As measured, unstrained SnBr2 (Pnma) has a band gap of 3.4 eV. According to DD-PBE0+SOC, monoclinic stannous bromide [C2/m, No. 12] (+1.5% [100] uniaxial strain, lateral dimensions fixed) has a calculated band gap of 2.7 eV. At the HSE level, Ga3NAs2 [P3m1] shows a calculated band gap of 0.0 eV. According to HSE, tetragonal MnRh₂Al₃ [P4/mmm, No. 123] ((110) in-plane biaxial strain of +3%) has a calculated band gap of 0.0 eV. According to HSEsol, tetragonal Ba₄Mn₄Sn₃Ge [I4mm, No. 107] (remark: not the ground state) has a calculated band gap of 0.0 eV. At the HSE level, rhombohedral cadmium cyanamide [R3̄m, No. 166] shows a calculated band gap of 3.4 eV. At the HSE level, HfVZn [P4/nmm] shows a calculated band gap of 0.0 eV. According to HSE, triclinic Ta₈MnMo [P1̄, No. 2] has a calculated band gap of 0.0 eV. At the HSE level, hexagonal SrGa₂P₂ [P6₃/mmc, No. 194] (in the SrAl₂P₂ lattice) shows a calculated band gap of 0.8 eV. At the HSE12s level, orthorhombic TaW₂MoAs₄ [Amm2, No. 38] (in the TaW₂MoP₄ lattice) shows a calculated band gap of 0.0 eV. According to GGA-PBEsol, GaAlN2 [R-3m] has a calculated band gap of 2.3 eV. At the r²SCAN level, tetragonal Cu₂GaAlS₄ [I4̄2m, No. 121] shows a calculated band gap of 1.3 eV. According to HSE, tetragonal KZnP [P4/nmm, No. 129] has a calculated band gap of 1.0 eV. According to r²SCAN+SOC, PdAu4Sn [C2/m] (+2.25% biaxial strain in the (010) plane) has a calculated band gap of 0.0 eV. At the DFT-LDA level, tetragonal CsLiHgTe₂ [I4̄m2, No. 119] shows a calculated band gap of 0.7 eV. According to GGA-PBEsol, tetragonal LuSF [P4/nmm, No. 129] has a calculated band gap of 1.1 eV. At the MN15-L level, trigonal Hg₃Zn₃S₅Se [P3m1, No. 156] (in the Cd₃Zn₃S₅Se lattice) shows a calculated band gap of 1.0 eV.